Calculated properties

Q: What does PBEsol at r2SCAN's lattice give for the F-N pair (FO–NO) in rutile SnO2 (P42/mnm) (charge 0, C2v symmetry)?
A: The mean distance from N to 3 Sn neighbours (for the defect's N) is 2.004 Å and the bond length F-Sn (the shortest at the defect) is 2.122 Å.